crystal; space group; system; theory; remark; result
Al2O3 (amorphous); -; reaction Al-O + NH3 → Al-NH2 + H-O of one molecule with one Al-O bond, one representative scissile bond (1.91 Å), attacked Al centre bound to 5 O, leaving-group O bound to 4 Al at 91°, 92° and 156° to the scissile bond; PBE0-D3(BJ) on r2SCAN+rVV10 geometries; "barely checked against measurements; a learned potential made the glass; other bonds change too; probably about 0.2 eV too low, to judge by coupled cluster on molecules; the search is unsure in glasses with a metal; the attacked bond doesn't fully break"; relative TS energy ΔE_TS (w.r.t. the gas-phase reactant and guest-free glass) 2.21 eV
SrRu2Ge2 (strontium ruthenium germanide); I4/mmm, #139; after r2SCAN structural relaxation; r²SCAN; -; average Fermi velocity 4.35 ×10⁵ m/s
initially clean monoclinic HfO2(-111) with 6.9 × 10¹⁴ O atoms per cm² replaced, each by 2 Br atoms; -; reaction O(surface) + 2 HBr(g) → 2 Br(surface) + H2O(g), 1.31 nm^2 surface supercell; r2SCAN+rVV10; "not checked against measurements; a rebuilt layer, which a real surface needn't reach"; "integral reaction energy at this coverage, averaged from zero coverage -0.63 eV; interval-averaged reaction energy (coverage from 5.3/nm² to the current coverage) 0.53 eV"
wurtzite GaN with Gd on 8.33% of the cation sites; -; (0001) film at +2% biaxial strain, one quasi-random Ga44Gd4N48 cell, uniform polarization reversal through the layered hexagonal structure; r2SCAN+rVV10; not checked against measurements; "polarization reversal barrier 423.2 meV per formula unit; ΔE(reversed − initial), same dopant site occupancy 0.5 meV per formula unit"
dissociative electron attachment to gas-phase BCl2 yielding BCl⁻ + Cl; -; -; r2SCAN-D4//ωB97X-D3(BJ); not checked against measurements; minimum energy thermochemically required for the reaction at 0 K 3.70 eV
underdense amorphous InGaZnO4 of density 5.53 g/cm³; -; "Ga atom (bonded to 5 O; 3.87 Å from the defect) at an O vacancy holding one H (charge +1; as H on metal; the missing O was bonded to 2 In and 1 Ga; nearest metals In at 2.0 Å, In at 2.2 Å, Ga at 2.9 Å, Ga at 3.1 Å and Zn at 3.2 Å)"; r²SCAN; "not checked against measurements; a learned potential made the glass; without the cell's charged background, about 0.2 eV higher per unit of positive charge; with the core hole its sign may differ"; "ΔE_B(Ga 1s, initial state) with respect to the pristine-film Ga average -0.23 eV; initial-state Ga 1s core-level shift (CLS) from the same atom's binding energy in the pristine structure -0.02 eV"
aluminum impurity at the CSL Σ9 (114)[1-10] symmetric tilt boundary in fcc copper; -; replacing copper 3.6 Å from the grain-boundary plane, one solute atom for every 1.08 nm²; r²SCAN; this method missed its lab check; energy change on moving the solute from a substitutional site in bulk Cu to the segregation site -0.01 eV
the reaction Mo(CH2CHCH2)(Cp)* → Mo(CH2CHCH2)* + (Cp)* on Mo(111); -; -; harmonic transition-state theory on rev-vdW-DF2; "this method missed its lab check on barriers; DFT didn't follow the whole path"; "log10 k_fwd (s⁻¹) at 200 °C 2.7; log10 k_fwd (s⁻¹) at 300 °C 4.4; log10 k_fwd (s⁻¹) at 400 °C 5.7; lg(k_rev/s⁻¹) at 300 °C, site-normalised, unit coverages 1.5"
clean tungsten (110) surface; -; "reaction Zr(NMe2)4 → C8H23N4Zr* + H* (by C-H scission; Zr(NMe2)4 = tetrakis(dimethylamido)zirconium) at a full inhibitor layer of bis(dimethylamino)dimethylsilane (bound by SiMe2(NMe2)2 → SiC4H12N* + C2H6N*; 1.3 per nm²), A = 1.48 nm², P = 10 Pa"; transition-state theory on r2SCAN+rVV10; "not checked against measurements; other bonds change too; with estimated vibrations"; log10(k_−1/s⁻¹) for the reverse step at 250 °C 2.8
gaseous Sc(OH); -; name: hydroxoscandium; B2GP-PLYP-D3(BJ)//ωB97X-D3(BJ); -; E_el(S = 1) − E_el(S = 0) 0.33 eV
benzotriazole adsorbed on bare Co(0001); -; adsorbed without dissociation, 1.19/nm²; r2SCAN+rVV10; -; "d_min(C_ads-Co_surf) 2.02 Å; d_min(N_ads-Co_surf) 2.08 Å; largest N-N bond length change, adsorbed minus free molecule 0.069 Å; largest C-C bond length change, adsorbed minus free molecule 0.061 Å; largest change in d(C–H) from the free to the adsorbed molecule 0.014 Å"
clean ruthenium (0001) surface; -; "(cyclopentadienyl)tris(dimethylamido)hafnium adsorbed on a full inhibitor layer of diethyl sulfide (bound by Et2S → C2H5S* + C2H5*; 2.5 per nm²), less one molecule per cell,, simulation cell cross-section 1.57 nm²"; transition-state theory on rev-vdW-DF2//r2SCAN+rVV10; "not checked against measurements; with estimated vibrations"; "activation energy for molecular desorption from the Arrhenius equation at 250 °C 1.58 eV; log10 of the first-order rate constant for molecular desorption in s⁻¹ at 150 °C 5.0; log10 of the first-order rate constant for molecular desorption in s⁻¹ at 250 °C 8.6; log10 of the first-order rate constant for molecular desorption in s⁻¹ at 350 °C 11.0"
freestanding (001)-oriented monoclinic ZrO2 (P21/c) thin film with a thickness of 6 cation layers; -; -3% equibiaxial strain, adsorbate-free; r2SCAN+rVV10; not checked against measurements; "mean bond length in cation plane 1 from each surface, averaged over both sides 2.045 Å; mean bond length in cation plane 2 from each surface, averaged over both sides 2.101 Å; mean bond length in cation plane 3 from each surface, averaged over both sides 2.110 Å"
non-crystalline In-Ga oxide of metal composition In:Ga = 2:1; -; "O atom (bonded to 1 In and 2 Ga; 2.60 Å from the defect) at interstitial H (charge +1; as a hydroxyl; nearest metals Ga at 2.5 Å, Ga at 2.6 Å, In at 2.7 Å, In at 2.8 Å and In at 2.9 Å)"; HSE06 on r2SCAN geometries; "such values missed their lab check; a learned potential made the glass"; nuclear quadrupole coupling constant C_Q of ¹⁷O 4.76 MHz
a-Si2N2O with NH2, OH and NH surface densities of 1.7, 3.4 and 3.4 nm⁻²; -; "band of the O-H stretch of OH bonded to Si (the higher in wavenumber of 2 such; one mode per cell), supercell cross-section 1.2 nm²"; rev-vdW-DF2; "such values missed their lab check in r2SCAN+rVV10; one small patch, and a learned potential made the glass"; ν̃_harm 3668 cm^-1
O_i in a-In-Ga-Zn-O (In:Ga:Zn = 3:2:1); -; at a site where it rests at charge 0 as a peroxide ion, with O bonded to Ga at 1.89 Å, Ga at 2.06 Å, and O bonded to Ga at 2.08 Å, In at 2.15 Å, In at 2.34 Å, Fermi level at the conduction band minimum, against ½O2; HISS; "a learned potential made the glass; not checked against measurements, and a related check on crystals missed; a single hole may be bound too weakly; one site in one model"; formation energy of the defect in the -1 charge state 0.04 eV
5-coordinated surface site of GaF3 (01-12); -; reaction Ga* + 3 F* + SiCl4(g) → Ga vacancy + GaF2Cl(g) + SiFCl3(g) at a top Ga atom (originally bonded to 5 F), 2.01 nm^2 surface supercell; HSE06-D3(BJ)//r2SCAN+rVV10; r2SCAN+rVV10 missed its lab check on which materials etch; overall reaction energy per atom removed 3.32 eV
gaseous MoCl(CO); -; name: carbonylchloromolybdenum; r2SCAN-D4//ωB97X-D3(BJ); not checked against measurements; "vertical IP 8.68 eV; AIE 8.16 eV; adiabatic electron affinity (AEA) 1.48 eV; anion vertical detachment energy 1.75 eV"
gaseous PtOF2⁺; -; doublet, cation of: difluorooxoplatinum; ωB97X-D3(BJ); -; "q_Hirshfeld(Pt) 1.09 e; q_Hirshfeld(O) 0.06 e; partial charge per F atom (Hirshfeld) -0.07 e; Pt Hirshfeld spin population 0.35; O Hirshfeld spin population 0.67; unpaired spin population on each fluorine from Hirshfeld analysis -0.01"
dissociative electron attachment to gas-phase POCl3 yielding PCl3⁻ + O; -; -; ωB97M-V//ωB97X-D3(BJ); not checked against measurements; minimum energy thermochemically required for the reaction at 0 K 3.93 eV
molybdenum disilicide; I4/mmm, #139; C11b crystal, one-dimensional strain along the normal to (110), laterally clamped; r²SCAN; past the first instability in r2SCAN; "smallest Christoffel matrix eigenvalue ρv² over all directions at 12% tensile strain 96.3 GPa; smallest Christoffel matrix eigenvalue ρv² over all directions at 18% tensile strain 3.1 GPa"
diamond-cubic Si (Fd-3m) with 3.12% of its atoms replaced by Ge (1.5×10²¹ cm⁻³); -; periodically doped with neutral impurities, r2SCAN cell parameters from before doping, excluding SOC; TASK on r2SCAN geometries; not checked against measurements; "valence-band shift ΔE_v relative to the undoped crystal, aligned at the host cores 0.017 eV; unfolded weight at the valence band edge E_v 99 %; germanium character of the valence band edge 5.0 %; E_C(doped) − E_C(undoped) with the host cores aligned 0.008 eV; spectral weight P_Km(k) of the conduction band edge state 99 %; Ge share of the CB edge 4.2 %"
gaseous BBr2(SH); -; name: dibromo(sulfanyl)borane; binary-encounter-Bethe (BEB) theory on Hartree-Fock orbitals with an ωB97M-V threshold; not checked against measurements; "electron-impact TICS at 100 eV 12.2 Å²; electron-impact TICS at 200 eV 9.16 Å²; electron-impact TICS at 500 eV 5.14 Å²; electron-impact TICS at 1000 eV 3.06 Å²"
polar orthorhombic (Pca21) Hf0.5Zr0.5O2 with Ba on 3.12% of the cation sites and compensating vacancies on 1.56% of the O sites; -; (111) film at 0% biaxial strain, one quasi-random Zr16Hf15BaO63 cell, single domain, axis 1 the long one and 3 along the polarization as counted from fluorite; r2SCAN+rVV10; not checked against measurements; "e33 -1.55 C/m2; e31 -1.58 C/m2; e32 -1.80 C/m2; e15 -0.25 C/m2; e24 0.60 C/m2"
β-gallium(III) oxide; -; Ga-site Hg, on Ga bonded to 6 O at 2.00 Å on average, magnetization 1 μB per cell at charge 0 and 0 μB per cell at charge -1; DD-r2SCAN; "the host also self-traps holes; such values missed their lab check"; spectral width of the emission at T = 0 K (h⁺ capture, initial q = -1) 0.45 eV
solution-phase reaction H2O + GeH2(GeH3)2 → GeH4 + GeH2(OH)(GeH3) (solvent: water); -; purely implicit solvation in pure water, undissociated molecules at 1 M; r2SCAN-D4/SMD//B3LYP-D4; checked against only a few measurements; reaction free energy at 25 °C 10.3 kJ mol⁻¹
4H-silicon carbide; -; interstitial Ag diffusion, path: the lowest for long-range travel within one plane, charge +1; r²SCAN; "a rival form or path lies close; not checked against measurements"; "migration volume (positive if pressure raises the barrier) 1.6 Å3; slope of migration energy vs. tensile biaxial strain in the (001) plane 62 meV/%; minimum strain derivative of the migration barrier over orientations, uniaxial stress along [100] (tensile strain positive) 13 meV/%; (∂E_m/∂ε)_max over orientations, uniaxial stress along [100], tension positive 49 meV/%"
the gas-phase dissociative ionization e⁻ + nPr → C2H4⁺ + CH3 + 2 e⁻; -; parent molecule: propyl radical; B2GP-PLYP-D3(BJ)//ωB97X-D3(BJ); not checked against measurements; minimum energy thermochemically required for the reaction at 0 K 11.25 eV
amorphous SiBCN with 8 at.% H (Si28B24N54C8H10 model); -; reaction B-N + NH3 → B-NH2 + H-N of one molecule with one B-N bond, B–N scission at a site chosen as representative, 1.58 Å bond, target B bound to 3 N, leaving-group N shared by 3 B and 1 Si at 103°, 106° and 136° to the cleaved bond; rev-vdW-DF2 on r2SCAN+rVV10 geometries; "the same calculation in r2SCAN+rVV10 missed its lab check on reaction energies; the glass is a bond-switching model; other bonds change too; this glass's gap and easiest reactions may be those of defects"; reaction energy relative to the gas-phase molecule and the pristine glass (negative = exothermic) 0.62 eV
gas-phase dissociative electron attachment e⁻ + Si(OH)(OtBu) → Si(OtBu)⁻ + OH; -; -; CCSD(T)//ωB97X-D3(BJ); not checked against measurements; minimum energy thermochemically required for the reaction at 0 K 4.91 eV
Al; Fm-3m; Ti-O pair (Ti on Al's site and interstitial O), 108-site supercell; r²SCAN; "not checked against measurements; the interaction reaches far, so further shells and periodic images may matter; only an order of magnitude, with no vibrational entropy"; "equilibrium log₁₀[c_pair/(c_1 c_2)] in dilute solution at 100 °C (c_1 and c_2 for unpaired atoms, all concentrations per host atom) 2.4; equilibrium log₁₀[c_pair/(c_1 c_2)] in dilute solution at 400 °C (c_1 and c_2 for unpaired atoms, all concentrations per host atom) 1.8"
tetragonal hafnium dihydride; -; -; rev-vdW-DF2; not checked against measurements; "Gibbs energy of formation, harmonic approximation, 200 °C, H2 pressure 1 bar, from solid Hf -0.247 eV/atom; Gibbs energy of formation, harmonic approximation, 300 °C, H2 pressure 1 bar, from solid Hf -0.198 eV/atom; Gibbs energy of formation, harmonic approximation, 400 °C, H2 pressure 1 bar, from solid Hf -0.148 eV/atom"